Simulation summary

rigid-ion Morse (force field) run on (112̄0)-oriented ZnMgO₂ surface (P3m1, #156), slab thickness = 4.9 Å finished: surface energy = 1.3 J/m2
Tersoff (force field) run on (112̄0)-oriented Si₃C surface (R3m, #160), slab thickness = 6.6 Å finished: surface energy = 1.4 J/m2
DFT-PBE run on (100)-oriented AlAgCo surface (I4mm, #107), slab thickness = 4.4 Å finished: surface energy = 1.7 J/m2
PET-OMAD-S (machine-learned potential) run on (112̄0)-oriented Al₃In₂As₅ surface (R3m, #160), slab thickness = 6.2 Å finished: surface energy = 0.7 J/m2
DFT (LDA) run on (110)-oriented NbP surface (I4₁md, #109), slab thickness = 4.7 Å (remark: doubtful: it includes the strain energy of another functional's geometry) finished: surface energy = 2.4 J/m2
rigid-ion Morse (force field) run on (010)-oriented TiSiO₄ surface (Cmmm, #65), slab thickness = 9.5 Å finished: surface energy = 1.8 J/m2
PBE+D3(BJ) run on (112̄0)-oriented AlAg surface (P6̄m2, #187), slab thickness = 4.5 Å (remark: doubtful: it includes the strain energy of another functional's geometry) finished: surface energy = 1.4 J/m2
DFT-r2SCAN run on (010)-oriented SnGeO₄ surface (Cmmm, #65), slab thickness = 16.4 Å (remark: doubtful: it includes the strain energy of another functional's geometry) finished: surface energy = 1.3 J/m2
DFT-PBE run on PtNiSi2 (Pmn21), (100) surface, 5.3 Å film finished: surface energy = 1.5 J/m2
DFT-PBE run on (111)-oriented fcc Ni surface, slab thickness = 10.2 Å finished: surface energy = 1.9 J/m2 [experiment: Ni (Fm-3m): mean surface energy 2.28 J/m² (crystal-vapor)]
EAM (force field) run on (110)-oriented Cu surface (Fm3̄m, #225), slab thickness = 8.8 Å finished: surface energy = 1.5 J/m2 [experiment: Cu (Fm-3m): mean surface energy 1.72 J/m² (at melting point)]
DFT-PBE run on ZrNi4As2 (P42/mnm), (001) surface, 9.3 Å film (remark: doubtful: it includes the strain energy of another functional's geometry) finished: surface energy = 1.6 J/m2
DFT-PBEsol run on Cs4RhCuC4 (P-3m1), (11-20) surface, 5.6 Å film finished: surface energy = 0.2 J/m2
MACE-MPA-0 (machine-learned potential) run on (101̄0)-oriented hexagonal RuZrP surface, slab thickness = 11.1 Å finished: surface energy = 2.0 J/m2
PET-OMat-S (machine-learned potential) run on (100)-oriented WTaN₂ surface (Imm2, #44), slab thickness = 5.8 Å finished: surface energy = 2.1 J/m2
CHGNet 0.3.0 (machine-learned potential) run on (110)-oriented beta-ThCl₄ surface, slab thickness = 17.9 Å finished: surface energy = 0.2 J/m2
PET-OMat-S (machine-learned potential) run on (010)-oriented NbTiSiGe surface (Cm, #8), slab thickness = 7.2 Å finished: surface energy = 1.6 J/m2
r2SCAN+rVV10 run on (100)-oriented rutile OsO₂ surface, slab thickness = 11.2 Å (remark: doubtful: it includes the strain energy of another functional's geometry) finished: surface energy = 2.4 J/m2
DFT-r2SCAN run on (101)-oriented InNi₂La₂ surface (P4/mbm, #127), slab thickness = 3.5 Å (remark: doubtful: it includes the strain energy of another functional's geometry) finished: surface energy = 1.1 J/m2
DFT-PBE run on (101)-oriented Pb₄Pt surface (P4/nbm, #125), slab thickness = 6.7 Å (remark: doubtful: it includes the strain energy of another functional's geometry) finished: surface energy = 0.4 J/m2
DFT-PBE run on (112̄0)-oriented Au₂Ge₂Te₅ surface (P3̄m1, #164), slab thickness = 8.4 Å finished: surface energy = 0.3 J/m2
DFT-PBEsol run on (112̄0)-oriented VAl surface (P6̄m2, #187), slab thickness = 4.1 Å finished: surface energy = 2.0 J/m2
PET-MAD-S 1.6 (machine-learned potential) run on (001)-oriented ε-FeSi-type NiSi surface, slab thickness = 4.5 Å finished: surface energy = 1.1 J/m2
SevenNet-0 (machine-learned potential) run on HgMg4Te5 (I-4), (100) surface, 15.3 Å film finished: surface energy = 0.5 J/m2
rSCAN run on CdZnSe2 (R3m), (11-20) surface, 6.3 Å film (remark: doubtful: it includes the strain energy of another functional's geometry) finished: surface energy = 0.4 J/m2
DFT-PBEsol run on (100)-oriented TiHfO₄ surface (I4̄m2, #119), slab thickness = 3.9 Å finished: surface energy = 0.7 J/m2
DFT-PBEsol run on (112̄0)-oriented SnPb₄SeTe₄ surface (R3m, #160), slab thickness = 4.5 Å finished: surface energy = 0.3 J/m2
PET-OMat-S (machine-learned potential) run on (010)-oriented In₃PSb₂ surface (Imm2, #44), slab thickness = 6.7 Å finished: surface energy = 0.4 J/m2
DFT-r2SCAN run on (112̄0)-oriented beta-Zr₂N₂S surface, slab thickness = 7.1 Å (remark: doubtful: it includes the strain energy of another functional's geometry) finished: surface energy = 1.5 J/m2
DFT-r2SCAN run on rock-salt HfC (Fm-3m), (001) surface, 20.9 Å film (remark: doubtful: it includes the strain energy of another functional's geometry) finished: surface energy = 1.9 J/m2 [experiment: HfC (phase not stated): mean surface energy 1.825 J/m² (1773 K, multiphase equilibrium)]
PET-OMat-S (machine-learned potential) run on (112̄0)-oriented AlGaInN₃ surface (P3m1, #156), slab thickness = 8.2 Å finished: surface energy = 1.4 J/m2
DFT-PBEsol run on (0001)-oriented In surface (R3̄m, #166), slab thickness = 22.7 Å (remark: doubtful: it includes the strain energy of another functional's geometry) finished: surface energy = 0.4 J/m2 [experiment: In (I4/mmm): mean surface energy 0.6 J/m²]